First-principles data

SrLaIn2 in P21/m was studied in r2SCAN, where its real part of the dielectric function at 633 nm equals 0.45 and its optical dielectric constant (imaginary part, 633 nm) equals 18.

Nb2RhAu2 in Immm, #71 was studied in r2SCAN, where its N(EF) with SOC equals 0.63 per eV per atom.

BaZnCr2O8 in R-3, #148 was studied in r2SCAN, where its r2SCAN band gap without spin-orbit coupling equals 2.91 eV.

Within r2SCAN shifted to the HSE06 gap, Ca2(BO3)(OH)·H2O in P1 is found to have a RI (long-wavelength limit) of 1.60, an ε_inf of 2.56, a real refractive index (589 nm) of 1.61, a static electronic birefringence of 0.045, a birefringence Δn at 589 nm of 0.047 and an Abbe number Vd of 63.

Within r2SCAN+rVV10, Sn4SbAsSe2 in P2/m, #10 is found to have a magnitude of the As quadrupole coupling constant of 25.3 MHz and a highest As NQR frequency of 12.9 MHz.

Within r2SCAN+rVV10, Eu3Bi4S9 in Pnma, #62 is found to have a μ0M of 0.60 T and a spin polarisation at the Fermi level of 91 %.

Within r2SCAN, Hf4CoC2 in Cmcm, #63 is found to have a density of states at the Fermi energy of 0.35 per eV per atom.

Within r2SCAN, chalcopyrite GaAlAs2 in I-42d, #122 is found to have a bulk modulus of 74.3 GPa.

Within r2SCAN, Ti10CuSn7 in P-31m, #162 is found to have a Ti-3d N(EF) per eV per Ti atom of 1.04, a Cu-3d N(EF) per eV per Cu atom of 0.14, a Sn-5s N(EF) per eV per Sn atom of 0.008 and a Sn-5p N(EF) per eV per Sn atom of 0.092.

Ca3MgO4 in Pmmm, #47 was studied in r2SCAN, where its band gap pressure coefficient equals -4.5 meV/GPa, its calculated change in band gap per unit volumetric strain equals 0.57 eV, its calculated direct-gap volume deformation potential aV equals 0.42 eV and its bulk modulus equals 125 GPa.

CsNpF5 in C2/c was studied in r2SCAN, where its ΔHf equals -3.71 eV atom⁻¹.

NaTaS6 in Cc, #9 was studied in r2SCAN, where its E_coh (SOC) equals 4.03 eV atom⁻¹.

VNi3Pt4 in I4/mmm was studied in r2SCAN, where its calculated energy gap including spin-orbit interaction equals 0.00 eV.

Within r2SCAN, BaAg4Ge in Cmcm, #63 is found to have an unscreened Drude plasma energy of 2.81 eV, a smallest eigenvalue of the unscreened plasma frequency tensor of 2.38 eV, a position of the lowest plasmon resonance of 8.76 eV, a localised surface plasmon Q factor (−ε1/ε2) for 633 nm light of 0.44, a solar absorptivity of the opaque material of 41 % and a daylight transmittance of a 10 nm film of 33 %.

Within r2SCAN, K3DySi2O7 in P6_3/mcm, #193 is found to have a splitting of the top two valence bands of 0.00 eV.

Within r2SCAN, Ca3Ga5 in Cmcm is found to have a ρλ figure of merit along the worst transport axis of 64.6 ×10⁻¹⁶ Ω m².

LiGeSbF6 in P3, #143 was studied in r2SCAN+rVV10, where its average atomic basin volume of lithium from Bader analysis equals 3.0 Å3, its average atomic basin volume of germanium from Bader analysis equals 17.1 Å3, its average atomic basin volume of antimony from Bader analysis equals 17.9 Å3 and its average atomic basin volume of fluorine from Bader analysis equals 14.2 Å3.

Within r2SCAN+rVV10, RbCaBr2F in P4/mmm, #123 is found to have a calculated bandgap energy of 5.26 eV.

InMo3Te3 in P6_3/m, #176 was studied in r2SCAN+rVV10 (remark: metallic, and in good metals electrons carry most of the heat), where its K/G equals 1.67, its longitudinal wave velocity equals 3.22 km/s, its vt equals 1.86 km/s, its Debye velocity equals 2.06 km/s, its ΘD equals 209 K and its κ_min equals 0.45 W/m·K.

Rb3GeF7 in R-3m was studied in r2SCAN, where its in-plane electron effective mass m*ab equals 0.58 m_0 and its effective mass of electrons along the crystallographic c axis equals 0.59 m_0.

Mg2Pd9Bi in P4/mmm was studied in r2SCAN, where its EFG tensor eigenvalue Vzz for Mg equals 0.06 ×10²¹ V/m², its electric field gradient asymmetry η at the magnesium nucleus equals 0.00, its magnitude of the Mg quadrupole coupling constant equals 0.294 MHz, its highest Mg NQR frequency equals 0.088 MHz, its EFG tensor eigenvalue Vzz for Bi equals 6.10 ×10²¹ V/m² and its electric field gradient asymmetry η at the bismuth nucleus equals 0.00.

Ca5Zn2N in Pnma, #62 was studied in r2SCAN, where its ΔHf equals -0.40 eV atom⁻¹.

CuRhO3 in Cmmm, #65 was studied in r2SCAN+U, where its ρλ figure of merit along the worst transport axis equals 50.6 ×10⁻¹⁶ Ω m² and its spin polarization of the current equals 100 %.

Within r2SCAN, BiSc4Te2Se in P2/m, #10 is found to have a n(Te 5s) per atom summed over filled states of 1.7, a DOS-weighted average of E − EF over occupied Te 5s states of -12.59 eV, a n(Te 5p) per atom summed over filled states of 4.7, a DOS-weighted average of E − EF over occupied Te 5p states of -4.22 eV, a n(Se 4p) per atom summed over filled states of 4.7 and a DOS-weighted average of E − EF over occupied Se 4p states of -5.32 eV.